crystal & space group & method & result \\
\hline
SrBa$_{2}$I$_{6}$ & P$\bar{6}$2m & r²SCAN shifted to the HSE06 gap + spin-orbit coupling & refractive index extrapolated to infinite wavelength 2.07; electronic dielectric constant 4.29; index of refraction n for 589 nm light 2.14; long-wavelength Δn 0.035; optical birefringence at 589 nm 0.041; Abbe value 21 \\
Sr4In3Al & Pmm2 & r²SCAN & shear modulus 19.4 GPa; Young modulus 47.6 GPa; Poisson coefficient 0.22; mass per unit volume 4.30 g/cm3; bulk modulus −V(∂P/∂V) 27.0 GPa; universal elastic anisotropy index 1.3 \\
Yb(IO3)3·2H2O & P-1 & HSE & computed smallest valence-to-conduction band separation at the same k-point 4.44 eV \\
Sn$_{3}$La & P6$_{3}$/mmc & r²SCAN & absorption cross section per unit volume of a small sphere in water from 400 to 700 nm 13 μm²/μm³; absorption cross section per unit volume of a small sphere in water from 700 to 1350 nm 3.2 μm²/μm³ \\
Am$_{5}$NaSe$_{8}$ & I$\bar{4}$ & r²SCAN+rVV10 & Am 6d orbital occupancy per atom 2.0; Am 5f orbital occupancy per atom 6.5; occupied Am 5f band center relative to the Fermi level -0.73 eV; Se 4p orbital occupancy per atom 4.4; occupied Se 4p band center relative to the Fermi level -2.53 eV \\
In$_{3}$AuLa$_{4}$ & P4/mmm & r²SCAN & spectral width of the indefinite-permittivity range 0.00 eV; average interband ε₂ between 800 and 2500 nm 36 \\
BiCe2SbSe2 & P-4m2 & r²SCAN+rVV10 & net magnetic moment μ 0.00 μ_B/atom \\
SnAl$_{4}$Zn$_{3}$Sr$_{2}$ & P$\bar{4}$m2 & r²SCAN & interband contribution to ε$_{2}$ at 0.5 eV 45; interband contribution to ε$_{2}$ at 0.75 eV 30; interband contribution to ε$_{2}$ at 1 eV 20; interband contribution to ε$_{2}$ at 1.25 eV 20; interband contribution to ε$_{2}$ at 1.5 eV 19; interband contribution to ε$_{2}$ at 2 eV 29 \\
Ru$_{3}$MnHf$_{4}$ & P4/mmm & r²SCAN & reflectivity (450 nm) 51 %; reflectivity (550 nm) 52 %; reflectivity (633 nm) 51 %; reflectivity (650 nm) 52 % \\
Sm$_{2}$K$_{3}$SbTe$_{6}$ & C2/m & r²SCAN+rVV10 shifted to the HSE06 gap & refractive index extrapolated to infinite wavelength 2.79; electronic dielectric constant 7.80; index of refraction n for 589 nm light 3.35; long-wavelength Δn 0.286; optical birefringence at 589 nm 0.625; threshold energy for direct absorption of 1 per micrometer 2.50 eV \\
Al$_{2}$La$_{8}$Ge & C2/m & r²SCAN & CIE L* 83; CIELAB a* 0.00; color parameter b* 1; colour coordinate C* (CIELAB) 1 \\
C10H14N2O8P2Zn2 & P21/c & r²SCAN+rVV10 & computed smallest valence-to-conduction band separation at the same k-point 3.03 eV \\